Simulation summary

| compound | symmetry | system | method | remark | γ_surf [J m⁻²] |
|---|---|---|---|---|---|
| WHg2TlF6 | Immm | (010) surface, 7.8 Å film | HSE06 | doubtful: it includes the strain energy of another functional's geometry | 0.01 |
| BaCaGe | Pnma | (100) surface, 17.0 Å film | PBEsol | - | 0.88 |
| SnAlMn₄C₂ | P6̄m2, no. 187 | (112̄0)-oriented surface, thickness t = 5.9 Å | HISS | not the ground state; doubtful: it includes the strain energy of another functional's geometry | 1.24 |
| CsAc2F7 | Cmmm | (100) surface, 11.6 Å film | HSE06 | - | 0.33 |
| BiTi₂Zr₂Sb | I4mm, no. 107 | (100)-oriented surface, thickness t = 7.9 Å | PBEsol | - | 1.69 |
| In₅Ag | P4/mmm, no. 123 | (110)-oriented surface, thickness t = 6.9 Å | PBEsol | - | 0.51 |
| Zr4AsN2S | P-6m2 | (11-20) surface, 6.8 Å film | HSE06 | doubtful: it includes the strain energy of another functional's geometry | 1.76 |
| Pt₂CoZr | I4/mmm, no. 139 | (100)-oriented surface, thickness t = 3.9 Å | r2SCAN+rVV10 | - | 2.56 |
| α-magnesium sesquicarbide | - | (001)-oriented surface, thickness t = 5.6 Å | MS-PBEl | - | 1.03 |
| Co₂Si₃ | P3̄m1, no. 164 | (0001)-oriented surface, thickness t = 13.9 Å | LDA | doubtful: it includes the strain energy of another functional's geometry | 1.82 |
| NiPd₂ | C2/m, no. 12 | (001)-oriented surface, thickness t = 11.6 Å | r2SCAN | doubtful: it includes the strain energy of another functional's geometry | 1.35 |
| TaHfC₂ | P4/nmm, no. 129 | (101)-oriented surface, thickness t = 9.0 Å | PBEsol | - | 4.03 |
| BeNaP | P4/nmm, no. 129 | (100)-oriented surface, thickness t = 7.5 Å | HSE06 | - | 0.60 |
| InAu₄Sc₂Mg | R3̄m, no. 166 | (112̄0)-oriented surface, thickness t = 7.0 Å | AM05 | doubtful: it includes the strain energy of another functional's geometry | 1.27 |
| BiSc₃Te₂ | Immm, no. 71 | (001)-oriented surface, thickness t = 18.6 Å | r2SCAN+SOC | doubtful: it includes the strain energy of another functional's geometry | 0.71 |
| Ba₃SiI₂ | Fddd, no. 70 | (010)-oriented surface, thickness t = 3.5 Å | HSE06 | - | 0.31 |
| YbRu2Si2 | I4/mmm | (100) surface, 8.3 Å film | LDA | doubtful: it includes the strain energy of another functional's geometry | 2.36 |
| CdCu₂SiS₄ | I4̄2m, no. 121 | (100)-oriented surface, thickness t = 10.8 Å | r2SCAN | - | 0.90 |
| YB6 | Pm-3m | (110) surface, 5.8 Å film | HISS | doubtful: it includes the strain energy of another functional's geometry | 3.17 |
| SnInCu | P4/nmm, no. 129 | (100)-oriented surface, thickness t = 4.5 Å | LDA | doubtful: it includes the strain energy of another functional's geometry | 0.78 |
| SnPtS | Pca2₁, no. 29 | (100)-oriented surface, thickness t = 15.3 Å | HSE12 | doubtful: it includes the strain energy of another functional's geometry | 1.15 |
| EuZnSbF | P4/nmm | (101) surface, 7.7 Å film | PBEsol | - | 0.59 |
| Cu₂P | Fm3̄m, no. 225 | (111)-oriented surface, thickness t = 9.4 Å | HSE06 | doubtful: it includes the strain energy of another functional's geometry | 0.73 |
| ScAuAg | P4/nmm | (100) surface, 5.3 Å film | optB88-vdW | doubtful: it includes the strain energy of another functional's geometry | 1.69 |
| Nb₂Ta₂Ti | C2/m, no. 12 | (110)-oriented surface, thickness t = 4.3 Å | mBEEF | doubtful: it includes the strain energy of another functional's geometry | 2.39 |
| RhMo₄V₅ | P4/mmm, no. 123 | (110)-oriented surface, thickness t = 8.6 Å | MACE-MPA-0 (machine-learned potential) | - | 2.60 |
| In₂CuCa | Cmcm, no. 63 | (010)-oriented surface, thickness t = 16.0 Å | vdW-DF3-opt1 | doubtful: it includes the strain energy of another functional's geometry | 0.77 |
| TlHg | Pm3̄m, no. 221 | (110)-oriented surface, thickness t = 10.6 Å | r2SCAN+SOC | - | 0.28 |
| Cu₂Rh | P3̄m1, no. 164 | (0001)-oriented surface, thickness t = 18.8 Å | r2SCAN | - | 1.83 |
| V4Pd | Fmmm | (010) surface, 4.2 Å film | vdW-DF | doubtful: it includes the strain energy of another functional's geometry | 2.10 |
| InCaAs | P4/nmm, no. 129 | (100)-oriented surface, thickness t = 12.5 Å | HSE12 | doubtful: it includes the strain energy of another functional's geometry | 0.78 |
| MnRuNiGa | F-43m | (110) surface, 8.3 Å film | r2SCAN | - | 2.04 |